First-principles data

orthorhombic potassium aluminum oxide (KAlO2) (space group Pbca, #61), +1.6% biaxial strain in the (001) plane, other dimensions held
functional: r2SCAN+rVV10
mean electron effective mass: 0.43 electron masses

C2H6Zn (space group P21/c), at 2 GPa
functional: rVV10
mean electron effective mass: 1.24 electron masses

monoclinic C12H32N2S9 (space group C2, #5)
functional: DFT-LDA
remark: doubtful
mean electron effective mass: 5.03 electron masses

triclinic ordered Ba0.5Sr0.5Al2O4 (space group P1, #1)
functional: DFT (r2SCAN)
mean electron effective mass: 0.44 electron masses

triclinic C6H14F2N2O10Sn2 (space group P-1, #2), at 2 GPa
functional: GLLB-SC
mean electron effective mass: 3.61 electron masses

Ga2S2Te (space group I41md), +0.5% uniaxial strain along [100]
functional: DFT (r2SCAN)
remark: doubtful
mean electron effective mass: 0.43 electron masses

2H-WS2
functional: GFN1-xTB (tight binding)
remark: doubtful: it relaxed to a cell whose proportions differ from the given one's by over 8%
mean electron effective mass: 0.86 electron masses

monoclinic potassium silver gold arsenide (K3Ag2AuAs2) (space group P2/c, #13)
functional: DFT (PBEsol)
mean electron effective mass: 0.22 electron masses

trigonal SrSbAsO6 (space group P-31m, #162)
functional: OFR2
mean electron effective mass: 0.50 electron masses

monoclinic LiAs3O8 (space group C2/m, #12), +3% biaxial strain in the (001) plane
functional: DFT (r2SCAN)
mean electron effective mass: 0.51 electron masses

orthorhombic BaSc2B2O7 (space group Cmcm, #63)
functional: r2SCAN+rVV10
mean electron effective mass: 0.95 electron masses

monoclinic In4SiO8 (space group C2/m, #12), at 12 GPa
functional: DFT (r2SCAN)
mean electron effective mass: 0.24 electron masses

Rb2CaMgSb2 (space group P-4m2), -0.5% uniaxial strain along [001]
functional: hybrid DFT (HSE06)
mean electron effective mass: 0.17 electron masses

LiZrIrSi (space group F-43m)
functional: WC
mean electron effective mass: 0.44 electron masses

tetragonal silver copper vanadium selenide (AgCu2VSe4) (space group P-42m, #111)
functional: DFT (r2SCAN)
remark: doubtful
mean electron effective mass: 2.00 electron masses

orthorhombic Bi2GeO5 (space group Cmc21, #36)
functional: DFT (PBEsol)
mean electron effective mass: 0.46 electron masses